formula; symmetry; system; theory; remark; result
B2 CoAl(110) slab; -; film thickness 5.9 Å; DFT-LDA; -; density of states within about 0.2 eV of the Fermi level 0.816 states/eV per atom
NbWMo; Fmm2; (010) surface, 6.8 Å film; r²SCAN; -; density of states within about 0.2 eV of the Fermi level 1.000 states/eV per atom
NiAs-type PtSn(11-20) slab; -; film thickness 6.2 Å; revPBE; -; density of states within about 0.2 eV of the Fermi level 0.411 states/eV per atom
ReCoP; Pnma; (010) surface, 3.8 Å film; GGA-PBE; -; density of states within about 0.2 eV of the Fermi level 1.029 states/eV per atom
C49-TiSi2(001) slab; -; film thickness 5.4 Å; GGA-PBE; doubtful; density of states within about 0.2 eV of the Fermi level 0.477 states/eV per atom
HfTi2N3(10-10) slab; P-3m1; film thickness 5.3 Å; SCAN; doubtful: the average over energy may be far from the value at the Fermi level itself, and can even change the other way; density of states within about 0.2 eV of the Fermi level 0.382 states/eV per atom
GaAl2; C2/m; (001) surface, 4.7 Å film; GGA-PBE; doubtful: the k-mesh, or the interpolation on it, may be too coarse; density of states within about 0.2 eV of the Fermi level 0.592 states/eV per atom
CuAuSn; -; (001) film, about 13 Å thick ({001} on the underlying tetragonal axes), with In for the outermost Sn; GGA-PBE; doubtful; density of states within about 0.2 eV of the Fermi level 0.401 states/eV per atom
YCl; R-3m; free-standing 2D crystal, 2-layer; LDA (VWN); -; density of states within about 0.2 eV of the Fermi level 1.558 states/eV per atom
rock-salt YAs; Fm-3m; (001) surface, 8.7 Å film; GGA-PBE; doubtful; density of states within about 0.2 eV of the Fermi level 0.081 states/eV per atom
RhPd2(0001) slab; P-3m1; film thickness 6.7 Å; GGA-PBE; -; density of states within about 0.2 eV of the Fermi level 2.130 states/eV per atom
PtHgPb4; I422; -; revPBE; -; density of states within about 0.2 eV of the Fermi level 0.410 states/eV per atom
PdSbSe(001) slab; P213; film thickness 9.5 Å; r2SCAN+rVV10; -; density of states within about 0.2 eV of the Fermi level 0.405 states/eV per atom
Ge3C; P3m1; -; DFT-LDA; -; "density of states within about 0.2 eV of the Fermi level 0.201 states/eV per atom; mean Fermi velocity 4.759 10⁵ m/s"
YCu; -; (110) film, about 7 Å thick; rSCAN; -; density of states within about 0.2 eV of the Fermi level 0.820 states/eV per atom
L10 FeNi(110) slab; -; film thickness 7.0 Å; GGA-PBEsol; -; "density of states within about 0.2 eV of the Fermi level 1.079 states/eV per atom; spin polarisation near the Fermi level -66.79 %; largest spin moment on one atom 2.901 μB"
SrCu2O3(100) slab; Pmmn; film thickness 8.0 Å; GGA-PBE; -; density of states within about 0.2 eV of the Fermi level 0.718 states/eV per atom
alpha-ZrSi(100) slab; Pnma; film thickness 13.9 Å; GGA-PBEsol; -; density of states within about 0.2 eV of the Fermi level 0.532 states/eV per atom
η-AuSn4(001) slab; Ccce; film thickness 13.0 Å; GGA-PBE; -; density of states within about 0.2 eV of the Fermi level 0.454 states/eV per atom
Co3Si; P63/mmc; -; r2SCAN+rVV10; -; density of states within about 0.2 eV of the Fermi level 0.891 states/eV per atom
PdNb2S6; C2/m; free-standing 2D crystal, 2-layer; revPBE; -; density of states within about 0.2 eV of the Fermi level 0.168 states/eV per atom
AlB2(10-11) slab; P6/mmm; film thickness 12.2 Å; GGA-PBEsol; -; density of states within about 0.2 eV of the Fermi level 0.111 states/eV per atom
TiMoN2(11-20) slab; P-6m2; film thickness 7.0 Å; r²SCAN; -; density of states within about 0.2 eV of the Fermi level 0.602 states/eV per atom
TiVN2(110) slab; P4/mmm; film thickness 6.2 Å; DFT-LDA; -; "density of states within about 0.2 eV of the Fermi level 0.659 states/eV per atom; spin polarisation near the Fermi level 19.43 %; largest spin moment on one atom 0.519 μB"